Computed values

Formula & Symmetry & Method & Conduction-band effective mass [m0] \\
\hline
Hf$_{2}$In$_{2}$O$_{7}$ & C2/m & LDA & 0.46 \\